1. Sr2FeScO5 in Pmc21, (0 1 0)-oriented surface, on: anion: r2SCAN+U adsorption energy of H on an anion -0.93 eV
2. ζ-V2O5, (2 0 1)-oriented surface, on: anion: r2SCAN+U adsorption energy of H on an anion -1.11 eV
3. Mg2MoO4 in P4122, (1 1 0)-oriented surface, on: anion: r2SCAN+U adsorption energy of H on an anion -0.99 eV
4. spinel Li2MgMn3O8, (1 0 0)-oriented surface, on: anion: DFT-r2SCAN adsorption energy of H on an anion -1.44 eV
5. LiCa3CoO6 in R-3c, (11-20)-oriented surface, on: anion: DFT-r2SCAN adsorption energy of H on an anion -2.03 eV
6. Sc2VO5 in P21/m, (0 1 0)-oriented surface, on: anion: r2SCAN+U adsorption energy of H on an anion -0.35 eV
7. ScWO5 in C2/c, (110) surface, on: anion: r2SCAN+U adsorption energy of H on an anion -3.03 eV
8. PbMgTeO6 in P321, (0001)-oriented surface: DFT-r2SCAN adsorption energy of H on an anion -1.52 eV
9. Sc10V4O25 in I-4, (1 1 2)-oriented surface, on: anion: r2SCAN+U adsorption energy of H on an anion -1.36 eV
10. Zr2MoO6 in P-1, (0 1 -1)-oriented surface: r2SCAN+U adsorption energy of H on an anion -0.86 eV
11. Ba2NdBiO6 in P21/c, (001) surface, on: anion: DFT-r2SCAN adsorption energy of H on an anion -1.45 eV
12. TaVO5 in Pnma, (1 0 0)-oriented surface: DFT-r2SCAN adsorption energy of H on an anion -0.08 eV